r2SCAN+rVV10 run on SiMe3Cl adsorbed on α-cristobalite SiO2(101) with 4.9 Si-H per nm², coverage 0.61 per nm², intact finished: nearest nonbonded approach of adsorbate Cl to surface Si = 3.74 angstrom